| Crystal | Space group | System | Theory | Remark | Result | lab value |
|---|---|---|---|---|---|---|
| Co-Ag-Cu compound Co2AgCu | Cm, No. 8 | - | r2SCAN meta-GGA | doubtful: it includes the strain energy of another functional's geometry | ΔEf 0.3 eV atom⁻¹ | - |
| indium aluminum oxide InAlO3 | P6_3/mmc, No. 194 | lattice fixed to that of InGaO3 | HSE06 hybrid DFT | - | calculated Eg^dir 3.857 eV | - |
| Al3P2As | P3m1, No. 156 | +1% [0001] uniaxial strain | DFT (PBE) | without LO-TO splitting | ω_max(Γ) 450 cm^-1 | - |
| Ni-Au-Cu-Sn compound Ni4AuCuSn2 | R-3m, No. 166 | under biaxial strain of +4.5% in the (0001) plane, other dimensions fixed | PW91 | - | calculated electronic band gap 0.0 eV | - |
| iridium cobalt nickel silicide IrCoNi2Si4 | Pm, No. 6 | under biaxial strain of +2.4% in the (001) plane, other dimensions fixed | SCAN | - | mean density of states in a window of roughly ±0.2 eV centred on EF 0.333 states/eV per atom | - |
| yttrium manganese iron oxide Y2MnFeO6 | P4/mmm, No. 123 | lattice fixed to that of La2MnFeO6 | DFT (PBE) | - | mean density of states in a window of roughly ±0.2 eV centred on EF 0.325 states/eV per atom; spin polarization near EF -45.70 %; largest local spin magnetic moment μ_spin 3.291 μ_B | - |
| As2Te2ClI | P3m1, No. 156 | - | PBE+D3(BJ) | without LO-TO splitting | ω_max(Γ) 241 cm^-1 | - |
| ordered In0.5Ga0.5N | P3m1, No. 156 | - | PET-MAD-S 1.6 (machine-learned potential) | - | compression modulus 158 GPa | - |
| rutile-type ZrO2 | P42/mnm | +3.6% biaxial strain in the (001) plane | HSE06 hybrid DFT | - | calculated electronic band gap 5.1 eV | unstrained ZrO2 (phase not stated): band gap = 5.8 eV (indirect) |
| Pd-Au-Sn compound PdAuSn2 | P-3m1, No. 164 | +1.5% [0001] uniaxial strain, lateral dimensions fixed | revPBE | - | mean density of states in a window of roughly ±0.2 eV centred on EF 0.374 states/eV per atom; mean Fermi velocity ⟨vF⟩ 9.167 10⁵ m/s | - |
| lanthanum zinc silicide LaZn3Si2 | P6/mmm, No. 191 | starting from the P6/mmm structure | SCAN | doubtful: it includes the strain energy of another functional's geometry | ΔEf -0.2 eV atom⁻¹ | - |
| ordered GeSe0.5Te0.5 | - | sheet, uniaxial strain εyy = +1%, y in-plane and ⊥ shortest lattice vector | PBE0@PBE | - | calculated Eg^dir 1.739 eV | - |
| ordered CdSe0.5Te0.5 | R-3m, No. 166 | (0001) plane strained biaxially by -2.4% | PET-MAD-S 1.6 (machine-learned potential) | - | cell volume per atom 25 Å³ per atom | - |
| ordered In0.5Ga0.5P | P3m1, No. 156 | (0001) plane strained biaxially by -1.6% | DFT (PBE) | - | cell volume per atom 23 Å³ per atom | - |
| W3PtS2Se6 | P3m1, No. 156 | sheared by +2.25% between the [1-100] and [0001] axes | GFN1-xTB (tight binding) | - | calculated electronic band gap 0.0 eV | - |
| L11 CuNi | - | - | DFT (PBEsol) | - | net magnetic moment μ 0.0 μ_B/atom | - |
| Ta-Ti-Al compound TaTi2Al6 | C222, No. 21 | - | r2SCAN meta-GGA | - | ΔEf -0.1 eV atom⁻¹ | - |
| LiF2 | - | sheet | DFT (PBE) | doubtful | mean density of states in a window of roughly ±0.4 eV centred on EF 1.316 states/eV per atom | - |
| mercury magnesium telluride Hg2MgTe3 | P3m1, No. 156 | - | DFT (PBEsol) | - | density 6.539 g cm⁻³; mean nearest-neighbour (NN) spacing 2.806 Å; a 4.603 Å; lattice parameter c 11.19 Å; avg. NN distance at the Mg site (4 neighbors) 2.793 Å | - |
| magnesium tin oxide MgSnO2 | P4mm, No. 99 | - | PBE+D3(BJ)+U | - | cell volume per atom 17 Å³ per atom | - |
| hafnium tantalum carbide HfTa3C4 | Pm-3m, No. 221 | (111) plane strained biaxially by +1% | DFT (PBEsol) | - | mean density of states in a window of roughly ±0.2 eV centred on EF 0.289 states/eV per atom | - |
| HgZnSeTe | R3m | - | DFT (PBEsol) | - | a 3.947 Å; lattice parameter c 20.19 Å; density 8.639 g cm⁻³; mean nearest-neighbour (NN) spacing 2.753 Å | - |
| In3GaSe3S | - | sheet, -0.75% biaxial strain in its plane | DFT (PBEsol) | doubtful | electron affinity (EA) 4.4 eV | - |
| Al-Cu compound AlCu | P-6m2, No. 187 | -2% [1-100] uniaxial strain | r2SCAN meta-GGA | - | mean density of states in a window of roughly ±0.2 eV centred on EF 0.213 states/eV per atom; mean Fermi velocity ⟨vF⟩ 8.475 10⁵ m/s; energy difference ΔE with respect to the unstrained lattice 2.335 meV/atom; applied uniaxial stress (σ > 0 for tension) -3.153 GPa | - |